Compound  System  Functional  Remark  U_eff (q = +1) [eV]  U_eff (q = 0) [eV]
Si vacancy near the HfO2/Si(001) interface  in Si, 1.7 Å from interface 1 (upper Si(001) face in contact with HfO2), site coordinated by 4 Si  TASK  one site in one model; includes a wider rearrangement of the stack; not converged with the cell's size; the same calculation in HSE06 missed its lab check  1.39  -0.57